Computed values

PBE0-D3(BJ)/SMD//B3LYP-D4 predicts that the Si–O bond-breaking reaction of H3PO4 with the gallium silicate cluster SiF3-OGa(OH)2(H2O) in water (with 3 extra explicit water molecules and 1 M etchant, via an associative route) (remark: this method missed its lab check; the metal has fewer neighbors than in many solids, so may react far more easily than its film; the metal may hold too few waters; forms with a further bridge, which can be much lower, were left out) has a Gibbs free energy of activation ΔG‡ at 25 °C for the greatest climb from the reactants or any previously reached minimum of 34.2 kJ mol⁻¹ and a decadic logarithm of the Eyring–Polanyi rate per bond in s⁻¹ at 25 °C with etchant at 1 mol dm⁻³ of 6.8. LC-ωPBE-D3(BJ)/SMD//B3LYP-D4 predicts that the aqueous cleavage of the Si-Cl bond of Si(SiH3)3-Cl (a cluster model of silicon after a halogen's etch) by OH⁻ (1 further explicit water, etchant at 1 mol/L, direct path with no adduct) (remark: this method missed its lab check; rough, as its top isn't a saddle; with so few waters the barrier may be far off) has a Gibbs free energy of activation ΔG‡ at 25 °C for the greatest climb from the reactants or any previously reached minimum of 32.1 kJ mol⁻¹ and a decadic logarithm of the Eyring–Polanyi rate per bond in s⁻¹ at 25 °C with etchant at 1 mol dm⁻³ of 7.2. LC-ωPBE-D3(BJ)/SMD//B3LYP-D4 predicts that the aqueous SiF3-OSiH3 + NH3 reaction (Si–O cleavage, SiO2 cluster model) (with 3 extra explicit water molecules and 1 M etchant, via an associative route) (remark: this method missed its lab check; another of the molecules may react from a side branch more easily) has a Gibbs free energy of activation ΔG‡ at 25 °C for the greatest climb from the reactants or any previously reached minimum of 37.0 kJ mol⁻¹ and a decadic logarithm of the Eyring–Polanyi rate per bond in s⁻¹ at 25 °C with etchant at 1 mol dm⁻³ of 6.3. ωB97M-V/SMD//B3LYP-D4 gives the aqueous cleavage of the Ge-Ge bond of GeH2(OH)-GeH3 (a cluster model of germanium) by acid hydrolysis with H3O⁺ (1 M etchant, +3 explicit H2O, direct reaction, no adduct formed) (remark: this method missed its lab check; probably too high, as the hydronium must stay beside the bond; ωB97M-V's barriers for Ge and SiGe are far above those from measured etch rates) a Gibbs free energy of activation ΔG‡ at 25 °C for the greatest climb from the reactants or any previously reached minimum of 180.8 kJ mol⁻¹, a decadic logarithm of the Eyring–Polanyi rate per bond in s⁻¹ at 25 °C with etchant at 1 mol dm⁻³ of -18.9 and a dilute-limit log k at 25 °C (k = second-order Eyring rate constant per bond in M⁻¹ s⁻¹) of -18.9. ωB97M-V/SMD//B3LYP-D4 predicts that HF2⁻ + NH4⁺ cleavage of the B-O bond, borosilicate glass cluster model B(OH)F-OSi(OH)3, in water (3 extra explicit H2O, [preassociated etchant] = 1 M, associative alternative to the lowest-energy path found) (remark: this method missed its lab check) has a Gibbs free energy of activation ΔG‡ at 25 °C for the greatest climb from the reactants or any previously reached minimum of 50.5 kJ mol⁻¹. ωB97M-V/C-PCM//B3LYP-D4 gives the HO2⁻-mediated cleavage of the Si-N bond of the silicon nitride cluster model Si(NHSiH3)F2-NHSiH3 in water, the O-O bond of HO2⁻ staying intact (with 3 extra explicit water molecules and 1 M etchant, via an associative route) (remark: this method missed its lab check; ωB97M-V's Si-N barriers are far below those from measured etch rates) a Gibbs free energy of activation ΔG‡ at 25 °C for the greatest climb from the reactants or any previously reached minimum of 51.2 kJ mol⁻¹ and a decadic logarithm of the Eyring–Polanyi rate per bond in s⁻¹ at 25 °C with etchant at 1 mol dm⁻³ of 3.8. ωB97M-V/C-PCM//B3LYP-D4 predicts that the oxidative reaction between the ClO⁻ ion and the Si–H bond of Si(SiH3)2(OH)–H (a molecular model of silicon) in aqueous medium (stepwise oxidative pathway, 1 M etchant, 3 added explicit waters) (remark: this method missed its lab check; only the oxidant's O transfer was searched, and its Cl transfer may be much faster) has a Gibbs free energy of activation ΔG‡ at 25 °C for the greatest climb from the reactants or any previously reached minimum of 65.9 kJ mol⁻¹ and a decadic logarithm of the Eyring–Polanyi rate per bond in s⁻¹ at 25 °C with etchant at 1 mol dm⁻³ of 1.2. ωB97M-V/SMD//B3LYP-D4 gives Ge–Ge bond scission in the Ge model cluster Ge(GeH3)(OH)2–GeH3 by F⁻(aq) (with 4 extra explicit water molecules and 1 M etchant, via an associative route) (remark: this method missed its lab check; ωB97M-V's barriers for Ge and SiGe are far above those from measured etch rates) a Gibbs free energy of activation ΔG‡ at 25 °C for the greatest climb from the reactants or any previously reached minimum of 110.2 kJ mol⁻¹, a decadic logarithm of the Eyring–Polanyi rate per bond in s⁻¹ at 25 °C with etchant at 1 mol dm⁻³ of -6.5 and a dilute-limit log k at 25 °C (k = second-order Eyring rate constant per bond in M⁻¹ s⁻¹) of -6.5. LC-ωPBE-D3(BJ)/SMD//B3LYP-D4 gives the splitting of the silicon model compound Si(SiH3)3-SiH3 at the Si-Si bond by the NH2O⁻ anion in water (with 3 extra explicit water molecules and 1 M etchant, via an associative route) (remark: this method missed its lab check) a Gibbs free energy of activation ΔG‡ at 25 °C for the greatest climb from the reactants or any previously reached minimum of 107.2 kJ mol⁻¹ and a decadic logarithm of the Eyring–Polanyi rate per bond in s⁻¹ at 25 °C with etchant at 1 mol dm⁻³ of -6.0. ωB97M-V/SMD//B3LYP-D4 gives Sc–O bond cleavage in Sc(OH)2(H2O)-OSc(OH)2(H2O) (a cluster model of Sc2O3) by HF together with H3O⁺ in aqueous solution (3 additional explicit water molecules, 1 M preassociated etchant, incoming ligand binds to the metal first) (remark: this method missed its lab check; the metal has fewer neighbors than in many solids, so may react far more easily than its film; the metal may hold too few waters; ωB97M-V's barriers on metals are below measured ones; forms with a further bridge, which can be much lower, were left out) a Gibbs free energy of activation ΔG‡ at 25 °C for the greatest climb from the reactants or any previously reached minimum of 47.4 kJ mol⁻¹ and a common logarithm of the transition-state theory (TST) rate per bond per second with 1 molar pre-associated etchant at 25 °C of 4.5. ωB97M-V/SMD//B3LYP-D4 gives the aqueous reaction in which the HO2⁻ anion oxidizes the silicon–germanium bond of the SiGe model cluster SiH2(GeH3)-GeH3 (stepwise oxidative pathway, 1 M etchant, 6 added explicit waters) (remark: this method missed its lab check; ωB97M-V's barriers for Ge and SiGe are far above those from measured etch rates) a Gibbs free energy of activation ΔG‡ at 25 °C for the greatest climb from the reactants or any previously reached minimum of 56.7 kJ mol⁻¹, a decadic logarithm of the Eyring–Polanyi rate per bond in s⁻¹ at 25 °C with etchant at 1 mol dm⁻³ of 2.9 and a dilute-limit log k at 25 °C (k = second-order Eyring rate constant per bond in M⁻¹ s⁻¹) of 2.9. ωB97M-V/C-PCM//B3LYP-D4 predicts that the Si-O bond-breaking step in wet etching of SiGe (modeled by the SiH(GeH3)2-OH cluster) by liquid water (associative pathway in pure water, 3 extra explicit H2O) (remark: this method missed its lab check) has a Gibbs free energy of activation ΔG‡ at 25 °C for the greatest climb from the reactants or any previously reached minimum of 97.3 kJ mol⁻¹ and a log10(k_Eyring/s⁻¹) per bond at 25 °C in pure water of -4.2. PBE0-D3(BJ)/SMD//B3LYP-D4 predicts that the wet-etch step in which aqueous F⁻ breaks the Si-Ge bond of the SiGe cluster model Si(OH)2F-GeH3 (with 3 extra explicit water molecules and 1 M etchant, via an associative route) (remark: this method missed its lab check; ωB97M-V's barriers for Ge and SiGe are far above those from measured etch rates) has a Gibbs free energy of activation ΔG‡ at 25 °C for the greatest climb from the reactants or any previously reached minimum of 36.7 kJ mol⁻¹ and a decadic logarithm of the Eyring–Polanyi rate per bond in s⁻¹ at 25 °C with etchant at 1 mol dm⁻³ of 6.4. ωB97M-V/SMD//B3LYP-D4 predicts that the aqueous SiF3-N(CH3)SiH3 + HF reaction (Si–N cleavage, SiCN cluster model) (with 3 extra explicit water molecules and 1 M etchant, via an associative route) (remark: this method missed its lab check; ωB97M-V's Si-N barriers are far below those from measured etch rates) has a Gibbs free energy of activation ΔG‡ at 25 °C for the greatest climb from the reactants or any previously reached minimum of 49.4 kJ mol⁻¹ and a decadic logarithm of the Eyring–Polanyi rate per bond in s⁻¹ at 25 °C with etchant at 1 mol dm⁻³ of 4.1. r²SCAN-D4/SMD//B3LYP-D4 predicts that the aqueous cleavage of the Si-O bond of Si(C(CH3)3)(CH3)2-OSiH3 (a cluster model of a silylated oxide or low-k film) by HF (1 M etchant, +3 explicit H2O, direct reaction, no adduct formed) (remark: this method missed its lab check) has a Gibbs free energy of activation ΔG‡ at 25 °C for the greatest climb from the reactants or any previously reached minimum of 112.4 kJ mol⁻¹ and a decadic logarithm of the Eyring–Polanyi rate per bond in s⁻¹ at 25 °C with etchant at 1 mol dm⁻³ of -6.9. ωB97M-V/C-PCM//B3LYP-D4 predicts that Si–O bond cleavage by aqueous F⁻ in the low-k organosilicate cluster model Si(OSiH3)(CH3)2-OSiH3 (with 3 extra explicit water molecules and 1 M etchant, via an associative route) (remark: this method missed its lab check) has a Gibbs free energy of activation ΔG‡ at 25 °C for the greatest climb from the reactants or any previously reached minimum of 81.2 kJ mol⁻¹ and a decadic logarithm of the Eyring–Polanyi rate per bond in s⁻¹ at 25 °C with etchant at 1 mol dm⁻³ of -1.4. LC-ωPBE-D3(BJ)/SMD//B3LYP-D4 predicts that the aqueous cleavage of the Si-O bond of Si(OH)3-OGe(OH)3 (a cluster model of SiGe's oxide) by HF with H3PO4 (3 further explicit waters, etchant at 1 mol/L, its parts already together, an alternative to the lowest path found, associative path) (remark: this method missed its lab check) has a Gibbs free energy of activation ΔG‡ at 25 °C for the greatest climb from the reactants or any previously reached minimum of 64.4 kJ mol⁻¹. LC-ωPBE-D3(BJ)/SMD//B3LYP-D4 predicts that the aqueous cleavage of the Al-O bond of AlCl2(H2O)-OAl(OH)2(H2O) (a cluster model of Al2O3) by HCl (3 further explicit waters, etchant at 1 mol/L, its parts already together, a path on which the metal first binds the new group) (remark: this method missed its lab check; the metal has fewer neighbors than in many solids, so may react far more easily than its film; the metal may hold too few waters; ωB97M-V's barriers on metals are below measured ones; forms with a further bridge, which can be much lower, were left out) has a Gibbs free energy of activation ΔG‡ at 25 °C for the greatest climb from the reactants or any previously reached minimum of 62.7 kJ mol⁻¹ and a common logarithm of the transition-state theory (TST) rate per bond per second with 1 molar pre-associated etchant at 25 °C of 1.8. LC-ωPBE-D3(BJ)/SMD//B3LYP-D4 predicts that the aqueous oxidation of the Si-H bond of Si-H at a corner of a ten-atom cage cut from silicon and capped with H, as on a (111) face (a cluster model of silicon) by H2SO5 (+3 explicit H2O, [preassociated etchant] = 1 M, one-step oxidation) (remark: this method missed its lab check; B3LYP-D4 and ωB97M-V disagree, so the saddle may be misplaced) has a Gibbs free energy of activation ΔG‡ at 25 °C for the greatest climb from the reactants or any previously reached minimum of 150.5 kJ mol⁻¹ and a common logarithm of the transition-state theory (TST) rate per bond per second with 1 molar pre-associated etchant at 25 °C of -13.6. LC-ωPBE-D3(BJ)/SMD//B3LYP-D4 gives the aqueous Si(SiH3)2F-SiH3 + H3O⁺ reaction (acid hydrolysis of the Si–Si bond in a cluster model of silicon) (with 3 extra explicit water molecules and 1 M etchant, via an associative route) (remark: this method missed its lab check; probably too high, as the hydronium must stay beside the bond) a Gibbs free energy of activation ΔG‡ at 25 °C for the greatest climb from the reactants or any previously reached minimum of 177.4 kJ mol⁻¹ and a decadic logarithm of the Eyring–Polanyi rate per bond in s⁻¹ at 25 °C with etchant at 1 mol dm⁻³ of -18.3. ωB97M-V/SMD//B3LYP-D4 gives the aqueous oxidation of the Si-H bond of Si(OSiH3)3-H (a cluster model of silicon's native oxide) by H2SO5 (3 further explicit waters, etchant at 1 mol/L, its parts already together, multistep oxidation) (remark: this method missed its lab check) a Gibbs free energy of activation ΔG‡ at 25 °C for the greatest climb from the reactants or any previously reached minimum of 126.8 kJ mol⁻¹ and a common logarithm of the transition-state theory (TST) rate per bond per second with 1 molar pre-associated etchant at 25 °C of -9.4. ωB97M-V/C-PCM//B3LYP-D4 gives HF-induced B–O bond rupture in aqueous solution for the borosilicate glass model B(OH)2-OSi(OH)3 (6 additional explicit waters, etchant concentration 1 mol/L, associative mechanism, alternative to the lowest-energy path located) (remark: this method missed its lab check) a Gibbs free energy of activation ΔG‡ at 25 °C for the greatest climb from the reactants or any previously reached minimum of 50.6 kJ mol⁻¹. LC-ωPBE-D3(BJ)/SMD//B3LYP-D4 gives the oxidation of the Si–H bond in the silicon cluster model SiH(SiH3)2–H by aqueous H2O2 (concerted (one-step) oxidation with 1 M etchant and no further explicit water molecules) (remark: this method missed its lab check) a Gibbs free energy of activation ΔG‡ at 25 °C for the greatest climb from the reactants or any previously reached minimum of 188.4 kJ mol⁻¹ and a decadic logarithm of the Eyring–Polanyi rate per bond in s⁻¹ at 25 °C with etchant at 1 mol dm⁻³ of -20.2. LC-ωPBE-D3(BJ)/SMD//B3LYP-D4 gives the aqueous cleavage of the Si-O bond of Si(OSiH3)(OH)2-OH (a cluster model of SiO2) by HO2⁻ (keeping its O-O bond) (3 further explicit waters, etchant at 1 mol/L, associative path) (remark: this method missed its lab check) a Gibbs free energy of activation ΔG‡ at 25 °C for the greatest climb from the reactants or any previously reached minimum of 77.0 kJ mol⁻¹ and a decadic logarithm of the Eyring–Polanyi rate per bond in s⁻¹ at 25 °C with etchant at 1 mol dm⁻³ of -0.7.